{"formula": "InGaZnO4", "sg": "P2/m", "case": "F on O's site next to Li on Zn's site, Ga and Zn ordered in rows, charge +2, spin 1, on the O site with 3 In and 1 Zn at a mean 2.12 Å, about C1 symmetry, nucleus: Zn with 4 O at 1.93 to 1.99 Å, 2.55 Å from the atom with the most spin", "xc": "r2SCAN on HSE06 geometries", "remark": "the isotropic part lacks core polarization", "isotropic ⁶⁷Zn hyperfine coupling a [MHz]": -9.85, "axial ⁶⁷Zn hyperfine coupling b (A∥ = a + 2b) [MHz]": 1.71}
{"formula": "zinc-blende Si0.5Ge0.5", "case": "carbon interstitial, an ordered alloy, charge +1, spin 1/2, about C2v symmetry, nucleus: C with 2 Si at 1.84 Å and 1 Ge at 1.88 Å, part of the defect and with the most spin", "xc": "DD-PBE0 on HSE06 geometries", "remark": "sensitive to the k-mesh; rough, as it's sensitive to the k-mesh", "isotropic ¹³C hyperfine coupling a [MHz]": 41.2, "axial ¹³C hyperfine coupling b (A∥ = a + 2b) [MHz]": 39.3}
{"formula": "monoclinic HfO2", "sg": "P21/c", "case": "Sr on Hf's site, net spin 1 μB at charge -1 and 0 μB at charge -2", "xc": "DD-r2SCAN", "remark": "one charge is never the lowest (negative U); the host also self-traps holes; such values missed their lab check", "vertical photoionization energy (hole release from charge -1) [eV]": 3.25}
{"formula": "SiCl3(a) → SiCl2(a) + Cl(a) on the Si-terminated (111) face of TiSi2, Strukturbericht C54", "xc": "optB88-vdW//rev-vdW-DF2", "remark": "the same calculation in rev-vdW-DF2 missed its lab check", "activation barrier from the adsorbed reactant [eV]": 0.20}